With DFT-r2SCAN, we obtain for B on Si's site next to N on Si's site in diamond cubic Si [Fd-3m] (charge -1, C3v symmetry, local vibrational mode: the 2nd highest of 2, 2-fold degenerate) a harmonic wavenumber of 670 cm-1, a harmonic wavenumber (64-site cell, one k-point) of 656 cm-1 and a harmonic wavenumber (¹⁵N in place of ¹⁴N at the defect's N) of 653 cm-1.

Calculations on Hf on Si's site next to interstitial H in alpha-quartz SiO2 [P3221] (charge -1, C1 symmetry, local vibrational mode: the 2nd highest of 4) with PBEsol at r²SCAN's lattice yield a harmonic wavenumber (72-site cell, one k-point) of 1425 cm-1.